DFT results

With DFT (LDA), we obtain for Sr2HfSnO6 (P4/m) ((001) plane strained biaxially by -1%) a mean atomic volume of 12.9 Å³ per atom.
With DFT (LDA), we obtain for ordered W0.5Mo0.5Te2 (P-6m2) a heat of formation of -0.22 eV per atom.
Calculations on Nb2AsP (Imm2) with DFT-PBEsol yield a largest As–ligand distance in the first coordination shell of 2.602 Å.
With DFT-PBE, we obtain for LiBiTi2O6 (R3) ((0001) plane strained biaxially by +1%) a computed min. direct gap of 2.933 eV.
Calculations on SrMnCoAs2 (I-4m2) (+1.6% biaxial strain in the (001) plane, other dimensions held) with RPBE (remark: doubtful) yield a N(E) within ~0.2 eV of EF of 0.725 states/eV per atom, a spin polarisation of the electronic states near the Fermi level of -26.46 % and a maximum local spin moment of 2.069 μ_B.
Calculations on Hf2Zr5CN6 (Cm) (+2.4% biaxial strain in the (001) plane) with DFT-PBEsol yield a largest Zr–ligand distance in the first coordination shell of 2.379 Å and a strain perpendicular to the (001) plane of -1.623 %.
With DFT-r2SCAN, we obtain for Hf2GeSiO8 (C2/m) a mean atomic volume of 10.5 Å³ per atom.
Calculations on ordered InTe0.5Se0.5 (Cm) (-0.8% strain applied along the [100] axis) with PBE+D3(BJ) (remark: doubtful: the gap is so narrow that the bands may be inverted) yield a reciprocal of the direction-averaged inverse hole effective mass of 0.095 m_0.